Calculations on Dy2O3 (space group No. 164) with r²SCAN, of the electrons alone, at long wavelengths yield a birefringence of 0.041 and a refractive index of 2.041. When Dy2O3 (C, Ia-3) is measured, the refractive index is 1.974 (at 589 nm).
With HSE06+D3, of the electrons alone, at long wavelengths, we obtain for Cu2SiTe4Zn (space group No. 121) a birefringence of 0.088 and a refractive index of 3.002.
With r²SCANh, of the electrons alone, at long wavelengths, we obtain for SrCaTa2Nb2O12 (space group P21) a birefringence of 0.207 and a refractive index of 2.118.
Calculations on Al2Ga4P4S3 (space group No. 36) with r²SCANh, of the electrons alone, at long wavelengths yield a birefringence of 0.145 and a refractive index of 2.565.
Calculations on AgIrS2 (space group No. 160) with HSE06, of the electrons alone, at long wavelengths yield a birefringence of 0.249 and a refractive index of 3.140.
Calculations on wurtzite BeTe (space group P63mc) with HSEsol, of the electrons alone, at long wavelengths yield a birefringence of 0.034 and a refractive index of 2.612. Experiment gives BeTe (F-43m) a refractive index of 2.65 (at 589 nm).
With r²SCAN, of the electrons alone, at long wavelengths, we obtain for AgCl (space group No. 194) a birefringence of 0.044 and a refractive index of 1.931. In experiments on AgCl (Fm-3m), the refractive index is 2.0638 (at 600 nm, 297.05 K).
Calculations on Nb3O20V5 (space group No. 1) with r²SCAN+U, of the electrons alone, at long wavelengths yield a birefringence of 0.236 and a refractive index of 2.215.
Calculations on gamma-MnS with HSE06, on the structure from r²SCAN+rVV10, of the electrons alone, at long wavelengths yield a birefringence of 0.026 and a refractive index of 2.254. In experiments on MnS (P63mc), the refractive index is 2.45 (wurtzite, at 589 nm, average over directions).
With r²SCANh, of the electrons alone, at long wavelengths, we obtain for CdK2SiTe4 (space group No. 121) a birefringence of 0.357 and a refractive index of 2.395.
Calculations on Ba2O16Zr7 (space group No. 148) with r²SCAN, of the electrons alone, at long wavelengths yield a birefringence of 0.060 and a refractive index of 2.144.
With r²SCANh, of the electrons alone, at long wavelengths, we obtain for monoclinic O6WY2 a birefringence of 0.089 and a refractive index of 2.068.
With r²SCAN, of the electrons alone, at long wavelengths, we obtain for O8W2Zr (space group No. 198) a birefringence of 0.000 and a refractive index of 1.840.
With HSE06, of the electrons alone, at long wavelengths, we obtain for Li2Nb4O11 (space group No. 167) a birefringence of 0.062 and a refractive index of 2.228.
With r²SCAN+U, of the electrons alone, at long wavelengths, we obtain for Ta2W2O11 (space group C2/m) a birefringence of 0.090 and a refractive index of 2.258.
With r²SCANh, of the electrons alone, at long wavelengths, we obtain for LaNb7O19 (space group P321) a birefringence of 0.038 and a refractive index of 2.327.